First-principles data

DD-r2SCAN run on alpha-alumina, Zn-on-Al substitution adjacent to an Al vacancy defect, in its lowest form at each charge (remark: the supercell may bias an open shell's anisotropy; not checked against measurements) finished: dE_f/dε_∥ ((001) biaxial strain, tension positive, charge state -2, EF = E_VBM) = -422 meV/%, strain derivative of the defect formation energy for uniaxial stress along [100] (tensile strain positive), charge state -2, EF at the VBM, minimum over defect orientations = -160 meV/%, maximum strain derivative of the defect formation energy over orientations, uniaxial tension along [100], charge state -2, Fermi level at the VBM = -128 meV/%
DD-r2SCAN run on zircon (ZrSiO4), F-on-O substitution adjacent to a La-on-Zr substitution, in its lowest form at each charge (remark: the supercell may bias an open shell's anisotropy; not checked against measurements) finished: dE_f/dε_∥ ((001) biaxial strain, tension positive, charge state +1, EF = E_VBM) = -284 meV/%, strain derivative of the defect formation energy for uniaxial stress along [100] (tensile strain positive), charge state +1, EF at the VBM, minimum over defect orientations = -156 meV/%, maximum strain derivative of the defect formation energy over orientations, uniaxial tension along [100], charge state +1, Fermi level at the VBM = -115 meV/%
r²SCAN run on monoclinic hafnium oxide, C-on-O substitution adjacent to a La-on-Hf substitution, in its lowest form at each charge (remark: the supercell may bias an open shell's anisotropy; not checked against measurements) finished: dE_f/dε_∥ ((001) biaxial strain, tension positive, charge state -2, EF = E_VBM) = -415 meV/%, linear coefficient of E_f(ε) for uniaxial stress in the [100] direction, ε > 0 in tension, charge state -2, εF at the VBM = -187 meV/%
r²SCAN run on beta-Si3N4 (space group P63/m), Si on N's site next to Ti on Si's site, in its lowest form at each charge (remark: the supercell may bias an open shell's anisotropy; not checked against measurements) finished: formation energy sensitivity to equibiaxial tensile strain in the (001) plane for the defect with charge 0, ∂E_form/∂ε = -343 meV/%, rate of change of the formation energy with uniaxial-stress tensile strain along [100], q = 0, lowest value over orientations = -127 meV/%, maximum ∂E_form/∂ε over orientations, uniaxial tension along [100] with lateral relaxation, charge state 0 = -85 meV/%
HSE06 run on calcium fluoride (space group Fm-3m), Y-on-Ca substitution adjacent to a F vacancy defect, in its lowest form at each charge (remark: the supercell may bias an open shell's anisotropy; not checked against measurements) finished: min. slope of formation energy vs. (001) biaxial tensile strain across orientational variants of the defect, q = -1, EF = VBM = -75 meV/%, biaxial strain coefficient of the defect formation energy ((001) plane, tensile positive), highest value over all orientations, charge state -1, Fermi energy at the valence-band edge = -71 meV/%, strain derivative of the defect formation energy for uniaxial stress along [110] (tensile strain positive), charge state -1, EF at the VBM, minimum over defect orientations = -22 meV/%, maximum strain derivative of the defect formation energy over orientations, uniaxial tension along [110], charge state -1, Fermi level at the VBM = -15 meV/%
HSE06 run on MgO (space group Fm-3m), F on O's site next to Ti on Mg's site, in its lowest form at each charge (remark: the supercell may bias an open shell's anisotropy; not checked against measurements) finished: dE_f/dε_∥ ((001) biaxial strain, tension positive, charge state +1, EF = E_VBM) = -78 meV/%, linear coefficient of E_f(ε) for uniaxial stress in the [110] direction, ε > 0 in tension, charge state +1, εF at the VBM = -37 meV/%
DD-r2SCAN run on alpha-quartz silica (space group P3221), P-on-Si substitution adjacent to a Si vacancy defect, in its lowest form at each charge (remark: the supercell may bias an open shell's anisotropy; depends on the cell's size; not checked against measurements) finished: formation energy sensitivity to equibiaxial tensile strain in the (001) plane for the defect with charge 0, ∂E_form/∂ε = -41 meV/%, rate of change of the formation energy with uniaxial-stress tensile strain along [100], q = 0, lowest value over orientations = -81 meV/%, maximum ∂E_form/∂ε over orientations, uniaxial tension along [100] with lateral relaxation, charge state 0 = 59 meV/%
HSE06 run on ordered Hf0.5Zr0.5O2 (space group Pc), Ga-on-Hf substitution adjacent to a N-on-O substitution, an ordered alloy, in its lowest form at each charge (remark: the supercell may bias an open shell's anisotropy; not checked against measurements) finished: dE_f/dε_∥ ((001) biaxial strain, tension positive, charge state +1, EF = E_VBM) = -38 meV/%, linear coefficient of E_f(ε) for uniaxial stress in the [100] direction, ε > 0 in tension, charge state +1, εF at the VBM = -10 meV/%
DD-r2SCAN run on rutile germanium dioxide (space group P42/mnm), Ir-on-Ge substitution, in its lowest form at each charge (remark: the supercell may bias an open shell's anisotropy; not checked against measurements) finished: dE_f/dε_∥ ((001) biaxial strain, tension positive, charge state +1, EF = E_VBM) = -37 meV/%, linear coefficient of E_f(ε) for uniaxial stress in the [100] direction, ε > 0 in tension, charge state +1, εF at the VBM = -10 meV/%
DD-r2SCAN run on bixbyite In2O3 (space group Ia-3), C on O's site next to Sn on In's site, in its lowest form at each charge (remark: the supercell may bias an open shell's anisotropy; not checked against measurements) finished: lower bound over defect orientations of the formation energy change per unit tensile biaxial strain in the (001) plane, defect charge 0 = -61 meV/%, (dE_f/dε_∥)_max over orientations, (001) biaxial strain, tension positive, q = 0 = -1 meV/%, rate of change of the formation energy with uniaxial-stress tensile strain along [110], q = 0, lowest value over orientations = -29 meV/%, maximum ∂E_form/∂ε over orientations, uniaxial tension along [110] with lateral relaxation, charge state 0 = 4 meV/%
HSEsol run on rutile tin dioxide (space group P42/mnm), In-on-Sn substitution adjacent to an In-on-Sn substitution, in its lowest form at each charge (remark: the supercell may bias an open shell's anisotropy; not checked against measurements) finished: dE_f/dε_∥ ((001) biaxial strain, tension positive, charge state -1, EF = E_VBM) = -142 meV/%, strain derivative of the defect formation energy for uniaxial stress along [100] (tensile strain positive), charge state -1, EF at the VBM, minimum over defect orientations = -30 meV/%, maximum strain derivative of the defect formation energy over orientations, uniaxial tension along [100], charge state -1, Fermi level at the VBM = -27 meV/%
r²SCAN run on cubic Sc2O3 (space group Ia-3), Mg on Sc's site next to N on O's site, in its lowest form at each charge (remark: the supercell may bias an open shell's anisotropy; not checked against measurements) finished: min. slope of formation energy vs. (001) biaxial tensile strain across orientational variants of the defect, q = +3, EF = VBM = -121 meV/%, biaxial strain coefficient of the defect formation energy ((001) plane, tensile positive), highest value over all orientations, charge state +3, Fermi energy at the valence-band edge = -83 meV/%, strain derivative of the defect formation energy for uniaxial stress along [110] (tensile strain positive), charge state +3, EF at the VBM, minimum over defect orientations = -80 meV/%, maximum strain derivative of the defect formation energy over orientations, uniaxial tension along [110], charge state +3, Fermi level at the VBM = -14 meV/%
HSE06 run on sinoite (disilicon dinitride oxide), B-on-Si substitution adjacent to an O-on-N antisite defect, in its lowest form at each charge (remark: the supercell may bias an open shell's anisotropy; not checked against measurements) finished: dE_f/dε_∥ ((001) biaxial strain, tension positive, charge state +1, EF = E_VBM) = 103 meV/%, linear coefficient of E_f(ε) for uniaxial stress in the [100] direction, ε > 0 in tension, charge state +1, εF at the VBM = 62 meV/%
HSE06 run on monoclinic ZrO2 (space group P21/c), Cl on O's site next to Mg on Zr's site, in its lowest form at each charge (remark: the supercell may bias an open shell's anisotropy; unreliable, as a carrier is only weakly bound; not checked against measurements) finished: dE_f/dε_∥ ((001) biaxial strain, tension positive, charge state -2, EF = E_VBM) = -216 meV/%, linear coefficient of E_f(ε) for uniaxial stress in the [100] direction, ε > 0 in tension, charge state -2, εF at the VBM = -117 meV/%
HSE06 run on beta-gallium oxide, Li-on-Ga substitution adjacent to a Si-on-Ga substitution, in its lowest form at each charge (remark: the supercell may bias an open shell's anisotropy; not checked against measurements) finished: formation energy sensitivity to equibiaxial tensile strain in the (001) plane for the defect with charge 0, ∂E_form/∂ε = -2 meV/%, ∂E_form/∂ε for [100] uniaxial loading with free lateral relaxation, tensile strain positive, charge 0 = -26 meV/%